DFT results

Task: estimate the DFT (r2SCAN) result for the (110) surface plane of CHfNTi (P4/mmm) (4.5 Å film) (remark: doubtful: it includes the strain energy of another functional's geometry).
Answer: surface energy 1.63 J/m^2

Q: What does RPBE give for the (010) surface plane of N3Sc2Y (Immm) (9.3 Å film) (remark: doubtful: it includes the strain energy of another functional's geometry)?
A: The surface energy is 0.83 J/m^2.

Task: estimate the MACE-MPA-0 (machine-learned potential) result for the (0001) surface plane of O2Sn (P3_221) (14.6 Å film).
Answer: surface energy 0.34 J/m^2

Q: What does CHGNet 0.3.0 (machine-learned potential) give for the (101) surface of L10 NiFe (P4/mmm) (4.1 Å film)?
A: The surface energy is 1.26 J/m^2.

Q: What does PET-OMat-S (machine-learned potential) give for the (11-20) surface plane of Hg2SeTe (P3m1) (6.9 Å film) (remark: doubtful: the cell's symmetry or starting geometry may have kept it from a lower structure)?
A: The surface energy is 0.08 J/m^2.

Task: estimate the revPBE result for the (001) surface of CdSb (Pbca) (8.5 Å film) (remark: doubtful: it includes the strain energy of another functional's geometry).
Answer: surface energy 0.18 J/m^2

Task: estimate the DFT-PBEsol result for the (010) surface plane of Ge2NiPt (P2_1/m) (3.6 Å film).
Answer: surface energy 1.19 J/m^2

Q: What does DFT-PBEsol give for the (11-20) surface of FeCo6 (R-3m) (4.9 Å film)?
A: The surface energy is 2.87 J/m^2.

Q: What does PW91 give for the (100) surface of CuGaS2 (Pmn21) (5.7 Å film) (remark: doubtful: it includes the strain energy of another functional's geometry)?
A: The surface energy is 0.38 J/m^2.

Task: estimate the TPSS result for the (110) surface plane of BrH4N (P-43m) (11.2 Å film) (remark: doubtful: it includes the strain energy of another functional's geometry).
Answer: surface energy 0.13 J/m^2

Q: What does RPBE give for the (001) surface plane of Ag2Al3 (C2/m) (15.0 Å film) (remark: doubtful: it includes the strain energy of another functional's geometry)?
A: The surface energy is 0.91 J/m^2.

Task: estimate the DFT-PBE result for the (110) surface plane of Si4TaTi (F222) (8.2 Å film) (remark: doubtful: it includes the strain energy of another functional's geometry).
Answer: surface energy 2.49 J/m^2

Task: estimate the r2SCAN+D3(BJ) result for the (11-20) surface plane of KS2Y (R-3m) (10.1 Å film).
Answer: surface energy 0.93 J/m^2

Q: What does EAM (force field) give for the (11-20) surface plane of Al3Cu4 (R-3m) (5.4 Å film)?
A: The surface energy is 1.37 J/m^2.

Task: estimate the DFT-PBE result for the (11-20) surface plane of Al3GaSb4 (R3m) (6.6 Å film).
Answer: surface energy 0.54 J/m^2

In experiments on the (110) surface of TeZn (F-43m), the surface energy is 0.56 J/m² ((110) face, fracture energy, fracture experiments).
Q: What does RPBE+D3(BJ) give for the (110) surface plane of TeZn (F-43m) (6.6 Å film) (remark: doubtful: it includes the strain energy of another functional's geometry)?
A: The surface energy is 0.65 J/m^2.

Task: estimate the DFT-PBE result for the (001) surface plane of monoclinic CrO4Sr (6.9 Å film) (remark: doubtful: it includes the strain energy of another functional's geometry).
Answer: surface energy 0.23 J/m^2

Q: What does SevenNet-l3i5 (machine-learned potential) give for the (11-20) surface plane of N4Nb3V (P-6m2) (4.4 Å film)?
A: The surface energy is 1.56 J/m^2.

Task: estimate the DFT (LDA) result for the (11-20) surface plane of C2TiZr (R-3m) (4.8 Å film) (remark: doubtful: it includes the strain energy of another functional's geometry).
Answer: surface energy 3.94 J/m^2

Q: What does r2SCAN+D4 give for the (11-20) surface plane of AlInSb2 (P3m1) (8.9 Å film) (remark: doubtful: it includes the strain energy of another functional's geometry)?
A: The surface energy is 0.53 J/m^2.

Task: estimate the r2SCAN+rVV10 result for the (110) surface of InLiO (P4/mmm) (10.4 Å film) (remark: doubtful: it includes the strain energy of another functional's geometry).
Answer: surface energy 0.63 J/m^2

Q: What does DFT-PBE give for the (110) surface plane of γ-AlTi (P4/mmm) (12.0 Å film)?
A: The surface energy is 1.63 J/m^2.

In experiments on Sn (I41/amd), the mean surface energy is 0.68 J/m² (at the melting point).
Task: estimate the DFT-PBE result for the (110) surface plane of β-Sn (10.5 Å film).
Answer: surface energy 0.48 J/m^2

Task: estimate the DFT-PBEsol result for the (110) surface plane of HfO4Ti (I4_1md) (9.4 Å film).
Answer: surface energy 1.03 J/m^2

Q: What does rSCAN give for the (100) surface of LiAgF2 (Pmn21) (9.4 Å film) (remark: doubtful: it includes the strain energy of another functional's geometry)?
A: The surface energy is 0.41 J/m^2.

Q: What does revPBE give for the (111) surface plane of AuSn2 (Fm-3m) (11.5 Å film) (remark: doubtful: it includes the strain energy of another functional's geometry)?
A: The surface energy is 0.23 J/m^2.

Q: What does PET-OMat-S+D3(BJ) (machine-learned potential) give for the (100) surface of K3Na2Cl5 (Immm) (6.2 Å film)?
A: The surface energy is 0.41 J/m^2.

Q: What does revPBE give for the (100) surface plane of ClCu2N (C2) (4.7 Å film) (remark: doubtful: it includes the strain energy of another functional's geometry)?
A: The surface energy is 0.17 J/m^2.

Task: estimate the DFT (r2SCAN) result for the (100) surface plane of As5Ga4In (I-4) (4.6 Å film) (remark: doubtful: it includes the strain energy of another functional's geometry).
Answer: surface energy 1.08 J/m^2

Task: estimate the r2SCAN+rVV10 result for the (110) surface plane of Al4Ni3Pt (P4/mmm) (6.1 Å film) (remark: doubtful: it includes the strain energy of another functional's geometry).
Answer: surface energy 1.82 J/m^2

In the lab, Au (Fm-3m) shows a mean surface energy of 1.4 J/m² (solid-vapor).
Q: What does PET-OMAD-S (machine-learned potential) give for the (110) surface of Au (Fm-3m) (5.7 Å film)?
A: The surface energy is 1.21 J/m^2.

Task: estimate the DFT (LDA) result for the (11-20) surface plane of C2K2Pd (P-3m1) (10.4 Å film).
Answer: surface energy 0.46 J/m^2